r2SCAN + dilute-defect thermodynamics predicts that a Co self-interstitial in CoSi [P2_13, #198] (lowest-energy non-dumbbell interstitial found, in an open site) (remark: not checked against measurements) has an effective (Arrhenius) formation energy at 300 °C (stoichiometric crystal) of 4.47 eV, an effective (Arrhenius) formation energy at 300 °C (0.2 at.% excess Co) of 3.92 eV and an effective (Arrhenius) formation energy at 300 °C (0.2 at.% excess Si) of 5.57 eV.

r2SCAN + dilute-defect thermodynamics gives a Zr vacancy defect in Si2Zr [Cmcm, #63] (remark: this method missed its lab check on diffusion in compounds) an effective (Arrhenius) formation energy at 300 °C (stoichiometric crystal) of 1.10 eV, an effective (Arrhenius) formation energy at 300 °C (0.2 at.% excess Si) of 0.00 eV and an effective (Arrhenius) formation energy at 300 °C (0.2 at.% excess Zr) of 3.30 eV.

r2SCAN + dilute-defect thermodynamics gives a Si antisite on the W site in Si3W5 [I4/mcm, #140] (Wyckoff multiplicity 4, site symmetry -42m) (remark: not checked against measurements) an effective (Arrhenius) formation energy at 300 °C (stoichiometric crystal) of 1.73 eV, an effective (Arrhenius) formation energy at 300 °C (0.2 at.% excess Si) of 0.40 eV and an effective (Arrhenius) formation energy at 300 °C (0.2 at.% excess W) of 2.23 eV.

RPBE + dilute-defect thermodynamics gives a Si self-interstitial in Mo5Si3 [I4/mcm, #140] (two Si atoms sharing one Si site, pair axis roughly ∥ ⟨001⟩) (remark: not checked against measurements) an effective (Arrhenius) formation energy at 300 °C (stoichiometric crystal) of 4.69 eV, an effective (Arrhenius) formation energy at 300 °C (0.2 at.% excess Mo) of 5.32 eV and an effective (Arrhenius) formation energy at 300 °C (0.2 at.% excess Si) of 3.70 eV.

RPBE + dilute-defect thermodynamics predicts that Lu on Al's site paired with interstitial Al in Al3Lu [Pm-3m] (lowest such form found) (remark: not checked against measurements) has an effective (Arrhenius) formation energy at 300 °C (stoichiometric crystal) of 3.05 eV, an effective (Arrhenius) formation energy at 300 °C (0.2 at.% excess Al) of 4.08 eV and an effective (Arrhenius) formation energy at 300 °C (0.2 at.% excess Lu) of 1.61 eV.

r2SCAN + dilute-defect thermodynamics predicts that Mo on Si's site in Mo3Si [Pm-3n] (remark: not checked against measurements) has an effective (Arrhenius) formation energy at 300 °C (stoichiometric crystal) of 1.92 eV, an effective (Arrhenius) formation energy at 300 °C (0.2 at.% excess Mo) of 0.00 eV and an effective (Arrhenius) formation energy at 300 °C (0.2 at.% excess Si) of 3.85 eV.

PBEsol + dilute-defect thermodynamics gives an Al vacancy defect in AlAu [P2_1/m, #11] (β = 92° cell setting, Wyckoff site with 2 equivalent positions per conventional cell, site symmetry m, lowest among such forms found) (remark: the same calculation in r2SCAN missed its lab check on diffusion in compounds) an effective (Arrhenius) formation energy at 300 °C (stoichiometric crystal) of 0.91 eV, an effective (Arrhenius) formation energy at 300 °C (0.2 at.% excess Al) of 1.39 eV and an effective (Arrhenius) formation energy at 300 °C (0.2 at.% excess Au) of 0.43 eV.

PBEsol + dilute-defect thermodynamics predicts that Ca on Al's site paired with interstitial Al in Al2Ca [Fd-3m] (lowest such form found) (remark: not checked against measurements) has an effective (Arrhenius) formation energy at 300 °C (stoichiometric crystal) of 3.94 eV, an effective (Arrhenius) formation energy at 300 °C (0.2 at.% excess Al) of 4.82 eV and an effective (Arrhenius) formation energy at 300 °C (0.2 at.% excess Ca) of 2.84 eV.

RPBE + dilute-defect thermodynamics predicts that an Al self-interstitial in Al3Ni2 [P-3m1, #164] (lowest-energy non-dumbbell interstitial found, in an open site) (remark: not checked against measurements) has an effective (Arrhenius) formation energy at 300 °C (stoichiometric crystal) of 0.59 eV, an effective (Arrhenius) formation energy at 300 °C (0.2 at.% excess Al) of 0.39 eV and an effective (Arrhenius) formation energy at 300 °C (0.2 at.% excess Ni) of 0.94 eV.

PBEsol + dilute-defect thermodynamics predicts that Ca on Si's site in CaSi [Cmcm] (remark: not checked against measurements) has an effective (Arrhenius) formation energy at 300 °C (stoichiometric crystal) of 3.47 eV, an effective (Arrhenius) formation energy at 300 °C (0.2 at.% excess Ca) of 0.31 eV and an effective (Arrhenius) formation energy at 300 °C (0.2 at.% excess Si) of 5.41 eV.

RPBE + dilute-defect thermodynamics gives a Si vacancy defect in Rh2Si [Pnma, #62] (remark: the same calculation in r2SCAN missed its lab check on diffusion in compounds) an effective (Arrhenius) formation energy at 300 °C (stoichiometric crystal) of 1.35 eV, an effective (Arrhenius) formation energy at 300 °C (0.2 at.% excess Rh) of 0.46 eV and an effective (Arrhenius) formation energy at 300 °C (0.2 at.% excess Si) of 3.04 eV.

RPBE + dilute-defect thermodynamics predicts that interstitial Si in TaSi2 [P6222] (in an open site, not as a dumbbell, lowest such form found) (remark: not checked against measurements) has an effective (Arrhenius) formation energy at 300 °C (stoichiometric crystal) of 4.02 eV, an effective (Arrhenius) formation energy at 300 °C (0.2 at.% excess Si) of 3.14 eV and an effective (Arrhenius) formation energy at 300 °C (0.2 at.% excess Ta) of 5.05 eV.

r2SCAN + dilute-defect thermodynamics predicts that a Si self-interstitial in OsSi [Pm-3m, #221] (lowest-energy non-dumbbell interstitial found, in an open site) (remark: not checked against measurements; uses lower magnetic states in which it wasn't relaxed) has an effective (Arrhenius) formation energy at 300 °C (stoichiometric crystal) of 6.79 eV, an effective (Arrhenius) formation energy at 300 °C (0.2 at.% excess Os) of 7.68 eV and an effective (Arrhenius) formation energy at 300 °C (0.2 at.% excess Si) of 5.90 eV.

r2SCAN + dilute-defect thermodynamics predicts that a Si vacancy defect in Ni3Si [Pm-3m, #221] (remark: this method missed its lab check on diffusion in compounds; uses lower magnetic states in which it wasn't relaxed) has an effective (Arrhenius) formation energy at 300 °C (stoichiometric crystal) of 2.03 eV, an effective (Arrhenius) formation energy at 300 °C (0.2 at.% excess Ni) of 1.29 eV and an effective (Arrhenius) formation energy at 300 °C (0.2 at.% excess Si) of 2.78 eV.

r2SCAN + dilute-defect thermodynamics predicts that a Pd vacancy defect in PdSi [Pnma, #62] (remark: this method missed its lab check on diffusion in compounds) has an effective (Arrhenius) formation energy at 300 °C (stoichiometric crystal) of 0.81 eV, an effective (Arrhenius) formation energy at 300 °C (0.2 at.% excess Pd) of 1.62 eV and an effective (Arrhenius) formation energy at 300 °C (0.2 at.% excess Si) of 0.08 eV.

RPBE + dilute-defect thermodynamics gives a Pt vacancy defect in Al2Pt [Fm-3m, #225] (remark: the same calculation in r2SCAN missed its lab check on diffusion in compounds) an effective (Arrhenius) formation energy at 300 °C (stoichiometric crystal) of 1.61 eV, an effective (Arrhenius) formation energy at 300 °C (0.2 at.% excess Al) of 0.83 eV and an effective (Arrhenius) formation energy at 300 °C (0.2 at.% excess Pt) of 2.18 eV.

r2SCAN + dilute-defect thermodynamics gives a Rh antisite on the Al site in AlRh [Pm-3m, #221] (remark: not checked against measurements) an effective (Arrhenius) formation energy at 300 °C (stoichiometric crystal) of 2.56 eV, an effective (Arrhenius) formation energy at 300 °C (0.2 at.% excess Al) of 4.25 eV and an effective (Arrhenius) formation energy at 300 °C (0.2 at.% excess Rh) of 0.88 eV.

PBEsol + dilute-defect thermodynamics gives a Ru antisite on the Al site in Al3Ru2 [I4/mmm, #139] (Wyckoff multiplicity 2, site symmetry 4/mmm) (remark: not checked against measurements; uses lower magnetic states in which it wasn't relaxed) an effective (Arrhenius) formation energy at 300 °C (stoichiometric crystal) of 1.86 eV, an effective (Arrhenius) formation energy at 300 °C (0.2 at.% excess Al) of 3.70 eV and an effective (Arrhenius) formation energy at 300 °C (0.2 at.% excess Ru) of 0.02 eV.

r2SCAN + dilute-defect thermodynamics predicts that interstitial Si in CaSi2 [R-3m] (Si-Si dumbbell on Si's site, oriented about ⟨010⟩) (remark: not checked against measurements) has an effective (Arrhenius) formation energy at 300 °C (stoichiometric crystal) of 2.41 eV, an effective (Arrhenius) formation energy at 300 °C (0.2 at.% excess Ca) of 3.40 eV and an effective (Arrhenius) formation energy at 300 °C (0.2 at.% excess Si) of 1.92 eV.

r2SCAN + dilute-defect thermodynamics predicts that an Al self-interstitial in AlZr [Cmcm, #63] (lowest-energy non-dumbbell interstitial found, in an open site) (remark: not checked against measurements; uses lower magnetic states in which it wasn't relaxed) has an effective (Arrhenius) formation energy at 300 °C (stoichiometric crystal) of 2.68 eV, an effective (Arrhenius) formation energy at 300 °C (0.2 at.% excess Al) of 2.00 eV and an effective (Arrhenius) formation energy at 300 °C (0.2 at.% excess Zr) of 3.37 eV.

PBEsol + dilute-defect thermodynamics gives a Ru antisite on the Si site in Ru2Si [Pnma, #62] (remark: not checked against measurements) an effective (Arrhenius) formation energy at 300 °C (stoichiometric crystal) of 1.04 eV, an effective (Arrhenius) formation energy at 300 °C (0.2 at.% excess Ru) of 0.00 eV and an effective (Arrhenius) formation energy at 300 °C (0.2 at.% excess Si) of 2.08 eV.

PBEsol + dilute-defect thermodynamics gives a Hf antisite on the Al site in AlHf [Cmcm, #63] (remark: not checked against measurements) an effective (Arrhenius) formation energy at 300 °C (stoichiometric crystal) of 1.17 eV, an effective (Arrhenius) formation energy at 300 °C (0.2 at.% excess Al) of 2.35 eV and an effective (Arrhenius) formation energy at 300 °C (0.2 at.% excess Hf) of 0.00 eV.

RPBE + dilute-defect thermodynamics predicts that a Ti self-interstitial in SiTi [Pnma, #62] (Ti-Ti dumbbell interstitial at an Ti site, most stable configuration found) (remark: not checked against measurements) has an effective (Arrhenius) formation energy at 300 °C (stoichiometric crystal) of 5.81 eV, an effective (Arrhenius) formation energy at 300 °C (0.2 at.% excess Si) of 7.44 eV and an effective (Arrhenius) formation energy at 300 °C (0.2 at.% excess Ti) of 4.23 eV.

r2SCAN + dilute-defect thermodynamics predicts that a Pd antisite on the Al site in Al3Pd2 [P-3m1, #164] (site symmetry -3m., multiplicity 1) (remark: not checked against measurements) has an effective (Arrhenius) formation energy at 300 °C (stoichiometric crystal) of 2.92 eV, an effective (Arrhenius) formation energy at 300 °C (0.2 at.% excess Al) of 3.51 eV and an effective (Arrhenius) formation energy at 300 °C (0.2 at.% excess Pd) of 1.93 eV.

PBEsol + dilute-defect thermodynamics predicts that an Al vacancy defect in Al6Re [Cmcm, #63] (8-fold site with m.. symmetry) (remark: the same calculation in r2SCAN missed its lab check on diffusion in compounds) has an effective (Arrhenius) formation energy at 300 °C (stoichiometric crystal) of 1.25 eV, an effective (Arrhenius) formation energy at 300 °C (0.2 at.% excess Al) of 1.43 eV and an effective (Arrhenius) formation energy at 300 °C (0.2 at.% excess Re) of 0.99 eV.

PBEsol + dilute-defect thermodynamics gives Pd on Al's site in PdAl [P213] (remark: not checked against measurements) an effective (Arrhenius) formation energy at 300 °C (stoichiometric crystal) of 1.59 eV, an effective (Arrhenius) formation energy at 300 °C (0.2 at.% excess Al) of 3.18 eV and an effective (Arrhenius) formation energy at 300 °C (0.2 at.% excess Pd) of 0.00 eV.

PBEsol + dilute-defect thermodynamics gives Al on Ni's site in NiAl [Pm-3m] (remark: not checked against measurements) an effective (Arrhenius) formation energy at 300 °C (stoichiometric crystal) of 2.12 eV, an effective (Arrhenius) formation energy at 300 °C (0.2 at.% excess Al) of 0.79 eV and an effective (Arrhenius) formation energy at 300 °C (0.2 at.% excess Ni) of 2.79 eV.

RPBE + dilute-defect thermodynamics gives Nb on Al's site in Al3Nb [I4/mmm] (site of multiplicity 4 and symmetry -4m2, D022 structure) (remark: not checked against measurements) an effective (Arrhenius) formation energy at 300 °C (stoichiometric crystal) of 2.16 eV, an effective (Arrhenius) formation energy at 300 °C (0.2 at.% excess Al) of 4.32 eV and an effective (Arrhenius) formation energy at 300 °C (0.2 at.% excess Nb) of 0.54 eV.

r2SCAN + dilute-defect thermodynamics gives Si on Ni's site paired with interstitial Ni in NiSi [Pnma] (lowest such form found) (remark: not checked against measurements) an effective (Arrhenius) formation energy at 300 °C (stoichiometric crystal) of 2.91 eV, an effective (Arrhenius) formation energy at 300 °C (0.2 at.% excess Ni) of 3.79 eV and an effective (Arrhenius) formation energy at 300 °C (0.2 at.% excess Si) of 1.67 eV.

PBEsol + dilute-defect thermodynamics predicts that a Ti antisite on the Si site in Si2Ti [Cmcm, #63] (Wyckoff site with 4 equivalent positions per conventional cell, point symmetry m2m, lowest such form identified) (remark: not checked against measurements) has an effective (Arrhenius) formation energy at 300 °C (stoichiometric crystal) of 2.26 eV, an effective (Arrhenius) formation energy at 300 °C (0.2 at.% excess Si) of 3.83 eV and an effective (Arrhenius) formation energy at 300 °C (0.2 at.% excess Ti) of -0.01 eV.

RPBE + dilute-defect thermodynamics gives Si_Co antisite paired with an Co interstitial in CoSi2 [Fm-3m, #225] (energetically most favorable configuration among those sampled) (remark: not checked against measurements) an effective (Arrhenius) formation energy at 300 °C (stoichiometric crystal) of 1.27 eV, an effective (Arrhenius) formation energy at 300 °C (0.2 at.% excess Co) of 1.58 eV and an effective (Arrhenius) formation energy at 300 °C (0.2 at.% excess Si) of 1.09 eV.

r2SCAN + dilute-defect thermodynamics gives a La vacancy defect in LaSi2 [I4_1/amd, #141] (remark: this method missed its lab check on diffusion in compounds) an effective (Arrhenius) formation energy at 300 °C (stoichiometric crystal) of 0.75 eV, an effective (Arrhenius) formation energy at 300 °C (0.2 at.% excess La) of 2.26 eV and an effective (Arrhenius) formation energy at 300 °C (0.2 at.% excess Si) of -0.01 eV.